First-principles data

formula  space group  case  measured  functional  remark  result
ordered In₀.₅Ga₀.₂₅Al₀.₂₅As  R3m, rhombohedral  -  -  r2SCAN  without LO-TO splitting  maximum zone-center phonon frequency (no LO-TO splitting) 364 1/cm
As₂BePPb₂SbZn  P1, triclinic  -  -  r²SCAN+SOC  -  electronic density of states near the Fermi level (within about 0.4 eV) 0.099 states/eV per atom
BaSSe₂  P4̄2₁m, tetragonal  -  -  PBEsol+D3  -  compression modulus 38 GPa
BeZn3Te3S  Cm  -  -  PBEsol  -  minimum optical phonon frequency ω_min at the Γ point (imaginary modes negative) 65.57 1/cm; mean electronic dielectric constant ε∞ 8.155; zero-frequency electronic refractive index (directional average) 2.856
ordered Hf₀.₅Ti₁.₅Si  P3̄m1, trigonal  -  -  LDA  doubtful: it includes the strain energy of another functional's geometry  enthalpy of formation -0.67 eV/atom
ordered Cd₀.₅Hg₀.₅Se₀.₅Te₀.₅  Pm, monoclinic  +1.6% uniaxial strain along [001], other dimensions held  -  N12  -  minimum optical phonon frequency ω_min at the Γ point (imaginary modes negative) 24.60 1/cm
AcRbSeTe  R3m, rhombohedral  -  -  HSE03  -  computed direct band gap 2.931 eV
BiLiRhY  F4̄3m, cubic  -  -  TM  -  directionally averaged hole effective mass (harmonic mean) 0.258 m0
KSrSCl  R3m  -  -  LDA  doubtful: it includes the strain energy of another functional's geometry  enthalpy of formation -2.11 eV/atom
Al₃As₂Sb  I4̄m2, tetragonal  -  -  PET-OMat-S (machine-learned potential)  -  compression modulus 60 GPa
ordered Cs₀.₂₅Rb₀.₇₅HSe  P1, triclinic  -1% uniaxial strain along [100]  -  HSE06  -  computed VBM–CBM gap 3.64 eV
NaAsSe2  R-3m  -  -  PBEsol  -  me* 0.14 m0
Al₃CoNiRu  P4mm, tetragonal  +2% biaxial strain in the (001) plane  -  r2SCAN  -  computed VBM–CBM gap 0.00 eV
CdPbSe₄Sn₂  P2/m, monoclinic  +0.8% biaxial strain in the (001) plane  -  r2SCAN  -  lattice parameter a 7.363 angstrom; length of lattice vector b 4.268 angstrom; cell length c 7.297 angstrom; density ρ 6.717 g cm⁻³; avg. NN distance rNN 2.966 angstrom; minimum first-shell coordination distance d_min of Cd 2.932 angstrom
AlO₂PS₂  P1, triclinic  -  -  r2SCAN  -  directionally averaged hole effective mass (harmonic mean) 1.410 m0
3R-tantalum diselenide  -  at 2 GPa  -  LDA  -  electronic density of states near the Fermi level (within about 0.2 eV) 0.806 states/eV per atom; average Fermi velocity 2.776 10⁵ m/s
MgSe  R3m  -  MgSe (phase not stated): refractive index 2.42 (at 589 nm); MgSe (rock salt, Fm-3m): electronic permittivity 5.9  LDA  -  mean electronic dielectric constant ε∞ 4.766; zero-frequency electronic refractive index (directional average) 2.183; refractive index difference ne − no 0.018
Ag₃Ni₂Ti₃  P6̄2m, hexagonal  -  -  LDA  -  electronic density of states near the Fermi level (within about 0.2 eV) 0.909 states/eV per atom
BiPTe2I2  Pm  -  -  rVV10  -  compression modulus 23 GPa
ordered ZnS₀.₂₅Se₀.₅Te₀.₂₅  R3m, rhombohedral  -  -  PBEsol  -  volume 18.7 Å³/atom
ordered Au₂Sn₀.₅Si₀.₅Bi₂  Pm, monoclinic  -  -  HSE06  -  electronic density of states near the Fermi level (within about 0.4 eV) 0.318 states/eV per atom; ΔH_mix relative to Au₂SnBi₂ (P21/m) and Au₂SiBi₂ (P21/m) 11.38 meV/atom
ordered ZnS₀.₂Se₀.₈  I4̄, tetragonal  -  -  PET-OMat-S (machine-learned potential)  -  compression modulus 58 GPa
Hg₅Se₈Sn₃  R3̄m, rhombohedral  -  -  HSE06  -  computed VBM–CBM gap 0.00 eV
AlGaSSe₂  Cc, monoclinic  -1.5% biaxial strain in the (001) plane  -  OFR2  -  volume 22.8 Å³/atom